At the DFT-PBEsol level, monoclinic BaIn2Se3Te [#5] shows a frequency of the lowest Γ-point optical mode (negative values denote imaginary frequencies) of 29.59 cm^-1, a mean high-frequency relative permittivity of 7.457 and a zero-frequency electronic refractive index (directional average) of 2.731.
According to DFT-HSE06, tetragonal HfNiTi2 [#123] has a near-Fermi-level density of states (DOS, window half-width ≈ 0.2 eV) of 0.712 states/eV per atom, an average Fermi velocity of 3.100 10⁵ m/s, a G_VRH of 60.36 GPa, a modulus of elasticity (Hill average) of 157.3 GPa, a stiffness matrix element C11 of 239.6 GPa and a stiffness matrix element C12 of 78.78 GPa.
According to DFT-PBEsol, rhombohedral Ca3O8Ta2 [#166] (remark: doubtful) has a directionally averaged hole effective mass (harmonic mean) of 2.531 m0.
At the DFT-r2SCAN level, rhombohedral CaLa2O6Zr [#146] (at the lattice parameters of SrLa2ZrO6) (remark: without LO-TO splitting) shows a highest optical phonon frequency at Γ of 601 cm^-1.